First-principles data

Formula; Symmetry; Theory; Remark; Total magnetic moment per atom [μB per atom]
HoZnCH; P4/nmm; r2SCAN; 4f moments left out; 0.00
intermetallic LaIr2In6Ga3; P6/mmm; PBEsol; -; 0.00